Crystal & Space group & Case & Functional & Remark & Result \\
\hline
monoclinic HfZr3Se2S6 & C2 & - & PBEsol & doubtful: it includes the strain energy of another functional's geometry & ΔHf -1.41 eV/atom \\
trigonal BAlAsSb(11-20) surface & P3m1 & 5.6-Å-thick slab & LDA & doubtful: the gap is so narrow that the bands may be crossed or inverted & computed lowest direct band-gap energy E_dir 0.428 eV \\